First-principles data

amorphous In2O3–HfO2–ZnO (39.9 mol% In2O3, 35 mol% HfO2, 25.2 mol% ZnO) was studied in r2SCAN+rVV10 (remark: a learned potential made the glass; this method failed its lab check; its conductivities tend to be low), where its thermal conductivity at 600 K from Allen-Feldman theory equals 0.890 W m-1 K-1.
Within r2SCAN with HSE06's shift, amorphous Al2O3–Ta2O5 (53 mol% Al2O3, 47 mol% Ta2O5) (remark: a learned potential made the glass) is found to have a calculated Tauc optical gap of 4.977 eV and a refractive index at 633 nm of 1.892.